Simulation summary

At the PBEsol level, ruthenium on the molybdenum site (RuMo) in MoSi2 [I4/mmm] (remark: not checked against measurements) shows a formation energy relative to that of Ru's most stable site (extreme Mo-rich limit, where a native defect costs no energy) of 0.74 eV, a formation energy relative to that of Ru's most stable site (extreme Si-rich limit, where a native defect costs no energy) of 0.00 eV and a formation energy relative to that of Ru's most stable site (chemical potentials midway between their two extremes) of 0.00 eV.
At the RPBE level, ruthenium on the aluminum site (RuAl) in Al3Nb [I4/mmm] (the 4d Al site, D022 structure) (remark: not checked against measurements) shows a formation energy relative to that of Ru's most stable site (extreme Al-rich limit, where a native defect costs no energy) of 3.05 eV, a formation energy relative to that of Ru's most stable site (extreme Nb-rich limit, where a native defect costs no energy) of 0.00 eV and a formation energy relative to that of Ru's most stable site (chemical potentials midway between their two extremes) of 1.14 eV.